{"compound": "Sr₃Al₂Ge₂", "space_group": "Immm, no. 71", "method": "anisotropic Eliashberg theory in PBEsol", "critical temperature within the anisotropic Migdal–Eliashberg formalism [K]": 0.0}
{"compound": "BiPo", "space_group": "P-3m1", "method": "r2SCAN meta-GGA", "quasi-static Q_LSPR (−ε1/ε2) at 250 nm": 1.36, "reflectivity R(λ = 250 nm) [%]": 57, "daylight transmittance at a film thickness of 10 nm [%]": 8, "reflectance difference between polarizations at 250 nm [points]": 17}